Computed values

1. surface reaction AlH(CH3)2* → Al(CH3)2* + H* on aluminum-terminated RuAl(100) precovered with 11.2 CO/nm², 1.07 nm² of surface per periodic cell: harmonic transition-state theory on r²SCAN+rVV10//rev-vdW-DF2 (remark: the same calculation in rev-vdW-DF2 missed its lab check on clean surfaces' barriers; the layer rearranges into a higher form than its reference, and a lower one may exist; an adsorbed state may be short-lived; the surface itself rearranges) log10 of the reverse reaction rate per site in s⁻¹ at unit coverages and 300 °C 4.3
2. SiH3CH3* → SiH2CH3* + H* on the Ni/Si-terminated NiSi(010) surface (lattice parameters b < a < c): harmonic transition-state theory on r²SCAN+rVV10//rev-vdW-DF2 (remark: the same calculation in rev-vdW-DF2 missed its lab check on barriers; a bond is so stretched that an adsorbate may be little more than its pieces; the barrier may be too low, as DFT didn't follow the whole path) log10 of the reverse reaction rate per site in s⁻¹ at unit coverages and 300 °C 3.3
3. MoOF4* dissociation to MoOF3* + F* on O/Mo(110) with 10.7 O atoms/nm², 1.12 nm² of surface per periodic cell: harmonic transition-state theory on rev-vdW-DF2 (remark: this method missed its lab check on clean surfaces' barriers; the layer rearranges into a higher form than its reference, and a lower one may exist; the layer has a lower arrangement that the search missed) log10 of the reverse reaction rate per site in s⁻¹ at unit coverages and 300 °C 2.8
4. the reaction HCOOH* → CHOH* + O* on Ru(0001) precovered with 5.9 CH3 per nm², 1.02 nm² cell: harmonic transition-state theory on RPBE//rev-vdW-DF2 (remark: an adsorbed state may be short-lived) log10 of the reverse reaction rate per site in s⁻¹ at unit coverages and 300 °C 5.1
5. the reaction SiH2I2* → SiH2I* + I* on Si-terminated tetragonal WSi2(112) precovered with 9.6 CO per nm², 1.24 nm² cell: harmonic transition-state theory on RPBE//rev-vdW-DF2 (remark: the surface itself rearranges; the layer rearranges into a lower form than its reference; an adsorbed state may be short-lived; the layer has a lower arrangement that the search missed; the barrier may be too high, as the path starts above the reactants' lowest state; counts from the reactant's rearranged layer; the top may be too high, as its layer is in a higher form than the reactant's; the search may have missed a lower arrangement of the layer; may include a further rebuilding of the surface; the layer is metastable; only an estimate, as no saddle converged) log10 of the reverse reaction rate per site in s⁻¹ at unit coverages and 300 °C -10.2
6. conversion of surface-bound SiH4 to surface-bound SiH3 and one H adatom on Ir(211) with acac preadsorbed at an areal density of 1.6 nm⁻², 1.82 nm² cell, acac: acetylacetonate: harmonic transition-state theory on optB88-vdW//rev-vdW-DF2 (remark: the same calculation in rev-vdW-DF2 missed its lab check on clean surfaces' barriers; a bond is so stretched that an adsorbate may be little more than its pieces; the layer rearranges into a higher form than its reference, and a lower one may exist; an adsorbed state may be short-lived; the layer has a lower arrangement that the search missed; counts from the reactant's rearranged layer; the search may have missed a lower arrangement of the layer; the saddle is mainly another motion than the bond's breaking; further bonds break past the saddle) log10 of the reverse reaction rate per site in s⁻¹ at unit coverages and 300 °C -13.0
7. reaction H2* + Cl* → HCl* + H* on Si-terminated PtSi(011) (axes b < a < c) precovered with 6.3 Cl per nm², 1.58 nm² of surface per periodic cell: harmonic transition-state theory on optB88-vdW//rev-vdW-DF2 (remark: the same calculation in rev-vdW-DF2 missed its lab check on clean surfaces' barriers; the surface itself rearranges) log10 of the reverse reaction rate per site in s⁻¹ at unit coverages and 300 °C 5.2
8. step SiH4* + Br* → SiH3* + HBr* on Si-terminated Mo3Si(110) at a pre-existing Br coverage of 7.4 per nm², 1.35 nm² of surface per periodic cell: harmonic transition-state theory on rev-vdW-DF2 (remark: this method missed its lab check on clean surfaces' barriers; the layer rearranges into a higher form than its reference, and a lower one may exist; an adsorbed state may be short-lived; the barrier may be too high, as the path starts above the reactants' lowest state; only an estimate, as no saddle converged) log10 of the reverse reaction rate per site in s⁻¹ at unit coverages and 300 °C -12.1